DFT results

| crystal | case | theory | remark | result |
|---|---|---|---|---|
| the aqueous equilibrium [NbO(H3SiO4)(OH)2(H2O)2] + H4SiO4 ⇌ [NbO(H3SiO4)2(OH)(H2O)2] + H2O | ligand, in any protonation state: silicate | PBE0-D3(BJ)/SMD//B3LYP-D4 with 12 explicit outer waters | not checked against measurements, and ωB97M-V/SMD's mean absolute error on binding constants is 2.5 log units | logarithm of the equilibrium constant (log_10 K) at 25 °C 3.4 |
| the aqueous equilibrium [AsO2(C2H3O2)(OH)]⁻ + C2H4O2 ⇌ [AsO(C2H3O2)2(OH)2]⁻ | ligand, in any protonation state: acetate | r2SCAN-D4/SMD//B3LYP-D4 with no outer waters | not checked against measurements, and ωB97M-V/SMD's mean absolute error on binding constants is 9.3 log units | logarithm of the equilibrium constant (log_10 K) at 25 °C -2.0 |
| ligand exchange [Hf(OH)4(H2O)2] + C6H15NO3 → [Hf(C6H12NO3)(OH)(H2O)2] + 3 H2O in water | ligand, in any protonation state: triethanolamine | r2SCAN-D4/SMD//B3LYP-D4 with no outer waters | not checked against measurements, and ωB97M-V/SMD's mean absolute error on binding constants is 9.3 log units | logarithm of the equilibrium constant (log_10 K) at 25 °C 8.3 |
| substitution step from [Ge(OH)5]⁻ to [Ge(C6H5O3)(OH)4]⁻ in water (C6H6O3 consumed, H2O released) | ligand, in any protonation state: maltolate | PBE0-D3(BJ)/SMD//B3LYP-D4 with no outer waters | not checked against measurements, and ωB97M-V/SMD's mean absolute error on binding constants is 9.3 log units | logarithm of the equilibrium constant (log_10 K) at 25 °C 2.2 |
| aqueous-phase ligand substitution step [Ti(PO4)(OH)3(H2O)]²⁻ + H3PO4 ⇄ [Ti(HPO4)2(OH)2(H2O)]²⁻ + H2O | ligand, in any protonation state: phosphate | ωB97M-V/C-PCM//B3LYP-D4 with no outer waters | not checked against measurements, and ωB97M-V/SMD's mean absolute error on binding constants is 9.3 log units | logarithm of the equilibrium constant (log_10 K) at 25 °C 15.9 |
| ligand-exchange equilibrium [MoO(OH)3(H2O)] + C4H6O6 ⇌ [MoO(C4H4O6)(OH)(H2O)2] + H2O in water | ligand, in any protonation state: L-tartrate | ωB97M-V/SMD//B3LYP-D4 with 12 explicit outer waters | not checked against measurements, and ωB97M-V/SMD's mean absolute error on binding constants is 2.5 log units | logarithm of the equilibrium constant (log_10 K) at 25 °C 5.1; standard-state reaction Gibbs free energy (25 °C) -29.2 kJ/mol |
| the aqueous equilibrium [WO2(C2H3O2)(OH)(H2O)2] + C2H4O2 ⇌ [WO2(C2H4O2)2(OH)2] + H2O | ligand, in any protonation state: acetate | LC-ωPBE-D3(BJ)/SMD//B3LYP-D4 with no outer waters | not checked against measurements, and ωB97M-V/SMD's mean absolute error on binding constants is 9.3 log units | logarithm of the equilibrium constant (log_10 K) at 25 °C -1.0 |
| the aqueous equilibrium [Ge(C2H3O2)(OH)4]⁻ + C2H4O2 ⇌ [Ge(C2H3O2)2(OH)3]⁻ + H2O | ligand, in any protonation state: acetate | r2SCAN-D4/SMD//B3LYP-D4 with no outer waters | not checked against measurements, and ωB97M-V/SMD's mean absolute error on binding constants is 9.3 log units | logarithm of the equilibrium constant (log_10 K) at 25 °C -0.4 |
| the aqueous equilibrium [TeF2(OH)2(H2O)] + HF ⇌ [TeF3(OH)(H2O)] + H2O | - | ωB97M-V/SMD//B3LYP-D4 with 12 explicit outer waters | not checked against measurements, and ωB97M-V/SMD's mean absolute error on binding constants is 2.5 log units | logarithm of the equilibrium constant (log_10 K) at 25 °C -0.4; standard-state reaction Gibbs free energy (25 °C) 2.4 kJ/mol |
| the aqueous equilibrium [Hf(OH)6]²⁻ + C2H6O2 ⇌ [Hf(C2H5O2)(OH)5]²⁻ + H2O | ligand, in any protonation state: ethylene glycol | ωB97M-V/C-PCM//B3LYP-D4 with no outer waters | not checked against measurements, and ωB97M-V/SMD's mean absolute error on binding constants is 9.3 log units | logarithm of the equilibrium constant (log_10 K) at 25 °C 2.6 |
| aqueous equilibrium [Hf(OH)4(H2O)2] + H3P2O7⁻ + H⁺ ⇌ [Hf(H2P2O7)(OH)2(H2O)4] | ligand, in any protonation state: pyrophosphate | PBE0-D3(BJ)/SMD//B3LYP-D4 with 12 explicit outer waters | not checked against measurements, and ωB97M-V/SMD's mean absolute error on binding constants is 2.5 log units; a species often fell apart among outer waters | logarithm of the equilibrium constant (log_10 K) at 25 °C 10.3 |
| substitution step from [WO2(HPO4)(OH)(H2O)2]⁻ to [WO2(H2PO4)2(OH)(H2O)]⁻ in water (H3PO4 consumed, H2O released) | ligand, in any protonation state: phosphate | r2SCAN-D4/SMD//B3LYP-D4 with no outer waters | not checked against measurements, and ωB97M-V/SMD's mean absolute error on binding constants is 9.3 log units | logarithm of the equilibrium constant (log_10 K) at 25 °C 6.6 |
| association equilibrium [WO4]²⁻ + C2H6O2 ⇄ [WO3(C2H4O2)(H2O)]²⁻ in aqueous medium | ligand, in any protonation state: ethylene glycol | ωB97M-V/C-PCM//B3LYP-D4 with no outer waters | not checked against measurements, and ωB97M-V/SMD's mean absolute error on binding constants is 9.3 log units | logarithm of the equilibrium constant (log_10 K) at 25 °C -6.6 |
| aqueous-phase ligand substitution step [MoO4]²⁻ + H3PO4 ⇄ [MoO3(HPO4)]²⁻ + H2O | ligand, in any protonation state: phosphate | ωB97M-V/C-PCM//B3LYP-D4 with no outer waters | not checked against measurements, and ωB97M-V/SMD's mean absolute error on binding constants is 9.3 log units | logarithm of the equilibrium constant (log_10 K) at 25 °C 11.5 |
| aqueous equilibrium [Ta(HPO4)(OH)4(H2O)]⁻ + H3PO4 ⇌ [Ta(HPO4)(H2PO4)(OH)3]⁻ + 2 H2O | ligand, in any protonation state: phosphate | ωB97M-V/C-PCM//B3LYP-D4 with no outer waters | not checked against measurements, and ωB97M-V/SMD's mean absolute error on binding constants is 9.3 log units | logarithm of the equilibrium constant (log_10 K) at 25 °C 10.2 |
| substitution step from [MoO2(C2H2O4)(C2O4)(OH)]⁻ to [MoO2(C2HO4)(C2H2O4)(C2O4)]⁻ in water (C2H2O4 consumed, H2O released) | ligand, in any protonation state: oxalate | LC-ωPBE-D3(BJ)/SMD//B3LYP-D4 with no outer waters | not checked against measurements, and ωB97M-V/SMD's mean absolute error on binding constants is 9.3 log units | logarithm of the equilibrium constant (log_10 K) at 25 °C -2.6 |